First-principles data

r2SCAN gives Zr₂Ta₄Sn₃C₃ (C2/c, monoclinic) an EFG Vzz (Zr) of 2.25 ×10²¹ V/m², an asymmetry parameter of the electric field gradient at Zr of 0.85, a magnitude of the Zr quadrupole coupling constant of 9.58 MHz and a highest Zr NQR frequency of 2.60 MHz. r2SCAN gives KZnPuO5 (C2/c) a hole effective mass mh* at 11° from the (100) normal of 1.6 m₀, a hole eff. mass (b direction) of 2.8 m₀ and a hole effective mass at 11 degrees from the crystallographic c direction of 6.7 m₀. r2SCAN gives Ti₃CoN (Cmcm, orthorhombic) an unscreened plasma frequency of 2.46 eV, an RMS Fermi velocity of 2.63 ×10⁵ m/s, an interconnect figure of merit ρλ of 22.7 ×10⁻¹⁶ Ω m², a plasma frequency along the direction where it is lowest of 1.88 eV, a Drude plasma energy (maximum over directions) of 3.28 eV and a product of resistivity and electron mean free path along the most favourable axis of 13.4 ×10⁻¹⁶ Ω m². r2SCAN gives BaAl2H8 (R-3m) a formation energy relative to the convex hull of 39 meV/atom, an E_coh of 2.80 eV/atom and a D_calc of 2.28 g/cm3. r2SCAN+U predicts that SrCrO(AsO₄) (C2/c, monoclinic) has a separation of the two highest valence bands in the VBM spin channel of 0.00 eV. r2SCAN predicts that Ta₂W₃ (P4/mmm, tetragonal) has a ρλ along the worst axis of 11.3 ×10⁻¹⁶ Ω m². HSE06 gives Co₂Nb₉S₆ (P-62m, hexagonal) a calculated energy band gap of 0.00 eV. r2SCAN gives ZnGaSn₂ (P4/mmm, tetragonal) a mean atomic volume of 22.0 Å^3/atom.